Calculated properties

periclase (magnesia), vanadium-on-Mg substitution, charge: 0 e, spin state: S = 3/2, approximate point group: m-3m (Oh)
functional: r2SCAN on HSE06 geometries
summed spin population Σρ(Mg): 0.04 electrons
summed spin population Σρ(O): 0.30 electrons
summed spin population Σρ(V): 2.65 electrons